Relaxed structures from a DFT study of the reaction Ni(CH2CHCH2)(Cp)* + H* → Ni(CH2CHCH2)* + CpH* on Ni-terminated δ-Ni2Si(100) (axes b < a < c) precovered with 7.6 H per nm²

They can include metastable forms and reference structures, such as a clean host or a free molecule. Learned potentials proposed many of the starting structures, and made any amorphous part.

A slab (H8Ni48Si24), relaxed in rev-vdW-DF2 with the first 32 atoms held:
80
Lattice="10.2355 0 0 -0.551 10.2207 0 0 0 22.5" pbc="T T F"
Ni 0.311 1.679 6
Ni 7.85 4.234 6
Ni 5.154 6.789 6
Ni 2.457 9.344 6
Ni 4.737 0.949 6.646
Ni 2.041 3.504 6.646
Ni 9.58 6.059 6.646
Ni 6.883 8.614 6.646
Si 9.008 0.055 6.872
Si 6.311 2.61 6.872
Si 3.615 5.165 6.872
Si 0.918 7.72 6.872
Si 2.542 1.332 7.232
Si -0.155 3.887 7.232
Si 7.384 6.443 7.232
Si 4.687 8.998 7.232
Ni 8.507 2.226 7.459
Ni 5.81 4.782 7.459
Ni 3.114 7.337 7.459
Ni 0.417 9.892 7.459
Ni 6.777 0.401 8.104
Ni 4.081 2.956 8.104
Ni 1.384 5.511 8.104
Ni 8.923 8.067 8.104
Ni 0.762 2.154 8.508
Ni 8.3 4.709 8.508
Ni 5.604 7.264 8.508
Ni 2.907 9.819 8.508
Ni 9.268 0.329 9.154
Ni 6.571 2.884 9.154
Ni 3.874 5.439 9.154
Ni 1.178 7.994 9.154
Si 2.278 3.75 9.222
Si 5.008 1.216 9.408
Si 9.833 6.337 9.396
Si 7.143 8.899 9.367
Si 3.356 7.6 9.73
Si 8.736 2.481 9.777
Si 6.058 5.033 9.768
Si 0.662 10.129 9.775
Ni 7.63 6.712 9.94
Ni 2.796 1.556 9.966
Ni 0.063 4.153 9.963
Ni 4.939 9.263 9.961
Ni 9.351 8.554 10.549
Ni 7.228 0.886 10.568
Ni 4.547 3.353 10.552
Ni 1.789 6.012 10.564
Ni 0.346 1.705 10.968
Ni 7.889 4.304 11.023
Ni 5.131 6.829 11.036
Ni 2.52 9.3 11.043
Ni 1.996 3.463 11.4
Ni 6.85 8.591 11.607
Ni 4.652 0.967 11.7
Ni 9.639 5.983 11.689
Si 3.63 5.164 11.828
Si 0.897 7.686 12.111
Si 6.258 2.572 12.204
Ni 5.793 4.752 12.246
Si 7.34 6.428 12.239
Si 2.452 1.34 12.314
Ni 8.505 2.208 12.264
Si 4.653 8.921 12.262
Ni 0.38 9.877 12.261
Si 8.372 10.195 12.257
Si -0.089 3.831 12.361
Ni 3.066 7.277 12.478
Ni 6.702 0.383 12.924
Ni 8.913 7.99 12.899
Ni 3.837 3.116 12.96
Ni 1.683 5.249 13.036
H 5.137 0.246 13.272
H 8.954 6.424 13.255
H 1.562 0.414 13.493
H 9.263 2.873 13.49
H 2.883 4.256 13.719
H 2.99 2.05 13.784
H 2.343 6.573 13.799
H 0.549 4.44 13.853
